When Ba2SrSO6 [Fm-3m] (pressure: 1.5 GPa) is calculated with r2SCAN meta-GGA, the minimum optical phonon frequency ω_min at the Γ point (imaginary modes negative) is 118.8 cm^-1, the average electronic part of the relative permittivity is 3.852, the long-wavelength refractive index n∞ averaged over polarisation directions is 1.962 and the birefringence (ne − no) is 0.000.